formula & space group & case & functional & remark & result \\
\hline
4H-SiC & - & arsenic–fluorine defect pair (As$_{\mathrm{Si}}$–F$_{\mathrm{i}}$), charge-state-specific ground-state geometry & HSE06 & the pair may not be bound; not checked against measurements & relaxation volume in charge state +2 with the Fermi level at the valence band maximum 12.0 Å3; charge-state +2 relaxation volume, Fermi level pinned to the conduction band edge 12.7 Å3; change in formation energy per unit tensile biaxial strain in the (001) plane for charge state +2 with the Fermi level at the valence band maximum -182 meV/%; lowest slope of formation energy vs. tensile strain among defect orientations, uniaxial stress along [100], charge +2, Fermi level at the valence band maximum -73 meV/%; max ∂E$_{form}$/∂ε for [100] uniaxial stress, tension positive, maximum taken over orientations, charge state q = +2, ε$_F$ = VBM -70 meV/% \\
Si & - & arsenic–silicon defect pair (As$_{\mathrm{Si}}$–Si$_{\mathrm{i}}$), charge-state-specific ground-state geometry & HSE06 & the pair may not be bound & relaxation volume in charge state +3 with the Fermi level at the valence band maximum 15.9 Å3; charge-state +3 relaxation volume, Fermi level pinned to the conduction band edge 7.4 Å3; lowest (most negative or least positive) strain derivative of the formation energy among defect orientations, (001) biaxial tension, charge state +3, Fermi level at the valence band maximum -128 meV/%; upper bound over defect orientations of the formation energy change per unit tensile biaxial strain in the (001) plane, charge +3, Fermi level at VBM -110 meV/%; lowest slope of formation energy vs. tensile strain among defect orientations, uniaxial stress along [110], charge +3, Fermi level at the valence band maximum -60 meV/%; max ∂E$_{form}$/∂ε for [110] uniaxial stress, tension positive, maximum taken over orientations, charge state q = +3, ε$_F$ = VBM -47 meV/% \\
o-HfO$_2$ & Pca2$_1$, orthorhombic & oxygen–oxygen defect pair (O$_{\mathrm{i}}$–O$_{\mathrm{i}}$), charge-state-specific ground-state geometry & r2SCAN & not checked against measurements & relaxation volume in charge state -2 with the Fermi level at the valence band maximum 14.4 Å3; charge-state -2 relaxation volume, Fermi level pinned to the conduction band edge 10.8 Å3; change in formation energy per unit tensile biaxial strain in the (001) plane for charge state -2 with the Fermi level at the valence band maximum -64 meV/%; dE_f/dε (uniaxial stress ∥ [100], tensile ε > 0, q = -2, E$_F$ = E$_{VBM}$) 21 meV/% \\